Computed values

| Formula | Space group | System | Theory | Remark | Cobalt-59 hyperfine interaction tensor eigenvalue closest to zero [MHz] | Cobalt-59 hyperfine coupling tensor eigenvalue with the second-largest absolute value [MHz] | Principal value of A(⁵⁹Co) with the largest absolute value [MHz] | Core contribution to the ⁵⁹Co Fermi-contact hyperfine constant [MHz] |
|---|---|---|---|---|---|---|---|---|
| zinc-blende Si$_{0.5}$Ge$_{0.5}$ | - | Co on the Si site (Co$_{\mathrm{Si}}$), an ordered alloy, charge -1, spin 1, about Cs symmetry, nucleus: Co with 4 Ge at 2.36 to 2.41 Å, part of the defect and with the most spin | DFT-HSE06 | transition-metal guests' couplings missed their lab check; the orbital term is left out, and may be large | -33.2 | -54.6 | -134 | -270 |
| 3C-SiC | F-43m | Co on Si's site, 3C polytype, charge 0, spin 1/2, about Cs symmetry, nucleus: Co with 4 C at 1.93 to 1.94 Å, part of the defect and with the most spin | DFT-HSE06 | transition-metal guests' couplings missed their lab check; the orbital term is left out, and may be large | -168 | 184 | -205 | -347 |